Simulation summary

| Formula | Symmetry | Case | Method | Result |
|---|---|---|---|---|
| SiC | P63mc | 4H polytype, in uniaxial strain normal to (0001), lateral lattice held | r²SCAN | true stress at 1.2% tensile strain 6.73 GPa; true stress at 3% tensile strain 16.1 GPa; true stress at 6% tensile strain 29.4 GPa; true stress at 9% tensile strain 39.5 GPa; true stress at 12% tensile strain 46.0 GPa; true stress at 15% tensile strain 47.9 GPa |
| germanium | Fd-3m, No. 227 | tensile axis ∥ [221], all other σij = 0 | PBEsol | true stress at 1% tensile strain 1.27 GPa; true stress at 2.5% tensile strain 3.05 GPa; true stress at 5% tensile strain 5.78 GPa; true stress at 7.5% tensile strain 7.94 GPa; true stress at 10% tensile strain 9.65 GPa; true stress at 12.5% tensile strain 11.0 GPa |
| AlN | P63mc | wurtzite structure, under a constant hydrostatic pressure of 4 GPa, in tension along [2-1-10], other stresses relaxed, stress and strain counted from the hydrostatic state | PBEsol | true stress at 14.2% tensile strain 29.0 GPa; true stress at 15% tensile strain 28.6 GPa |
| ruthenium metal | Fm-3m, No. 225 | tensile axis ∥ [100], all other σij = 0 | PBEsol | true stress at 1% tensile strain 3.40 GPa; true stress at 2.5% tensile strain 8.43 GPa; true stress at 5% tensile strain 17.2 GPa |